Q: What does r²SCAN with spin–orbit coupling give for C8H5N4NaO4 [P-1]?
A: The magnitude of the valence-band spin splitting is 0.00 meV, the valence-band spin-splitting coefficient α is 0.00 eV Å, the CB spin splitting is 0.00 meV and the spin-splitting parameter α of the conduction band is 0.00 eV Å.

Task: estimate the r²SCAN with spin–orbit coupling result for Rb4Hf3S14 [C2/c].
Answer: magnitude of the valence-band spin splitting 0.00 meV, valence-band spin-splitting coefficient α 0.00 eV Å, CB spin splitting 0.00 meV and spin-splitting parameter α of the conduction band 0.00 eV Å

Q: What does r²SCAN with spin–orbit coupling give for Cs2SiAs2 [Ibam]?
A: The magnitude of the valence-band spin splitting is 0.00 meV, the valence-band spin-splitting coefficient α is 0.00 eV Å, the CB spin splitting is 0.00 meV and the spin-splitting parameter α of the conduction band is 0.00 eV Å.

Task: estimate the r²SCAN with spin–orbit coupling result for AgBSe2 [Cm].
Answer: magnitude of the valence-band spin splitting 0.00 meV, valence-band spin-splitting coefficient α 0.16 eV Å, CB spin splitting 0.00 meV and spin-splitting parameter α of the conduction band 0.30 eV Å

Q: What does r²SCAN with spin–orbit coupling give for NaTaAs2O8 [C2/m]?
A: The magnitude of the valence-band spin splitting is 0.00 meV, the valence-band spin-splitting coefficient α is 0.00 eV Å, the CB spin splitting is 0.00 meV and the spin-splitting parameter α of the conduction band is 0.00 eV Å.

Q: What does r²SCAN with spin–orbit coupling give for PbRbCsS2 [C2/m]?
A: The magnitude of the valence-band spin splitting is 0.00 meV, the valence-band spin-splitting coefficient α is 0.00 eV Å, the CB spin splitting is 0.00 meV and the spin-splitting parameter α of the conduction band is 0.00 eV Å.

Q: What does r²SCAN with spin–orbit coupling give for PbTl2Cl8 [C2/m]?
A: The magnitude of the valence-band spin splitting is 0.00 meV, the valence-band spin-splitting coefficient α is 0.00 eV Å, the CB spin splitting is 0.00 meV and the spin-splitting parameter α of the conduction band is 0.00 eV Å.

Q: What does r²SCAN with spin–orbit coupling give for half-Heusler CoZrAs?
A: The magnitude of the valence-band spin splitting is 0.00 meV, the valence-band spin-splitting coefficient α is 0.07 eV Å, the CB spin splitting is 0.00 meV and the spin-splitting parameter α of the conduction band is 0.06 eV Å.

Q: What does r²SCAN with spin–orbit coupling give for Ba2TiPoO6 [Fm-3m]?
A: The magnitude of the valence-band spin splitting is 0.00 meV, the valence-band spin-splitting coefficient α is 0.00 eV Å, the CB spin splitting is 0.00 meV and the spin-splitting parameter α of the conduction band is 0.00 eV Å.

Q: What does r²SCAN with spin–orbit coupling give for ThCs3F7 [Cm]?
A: The magnitude of the valence-band spin splitting is 13 meV, the valence-band spin-splitting coefficient α is 0.09 eV Å and the CB spin splitting is 0.00 meV.

Task: estimate the r²SCAN with spin–orbit coupling result for LiTaRuSi [F-43m].
Answer: magnitude of the valence-band spin splitting 16 meV, valence-band spin-splitting coefficient α 0.32 eV Å, CB spin splitting 0.00 meV and spin-splitting parameter α of the conduction band 0.18 eV Å

Task: estimate the r²SCAN with spin–orbit coupling result for AsOCl [C2].
Answer: magnitude of the valence-band spin splitting 0.00 meV and CB spin splitting 50 meV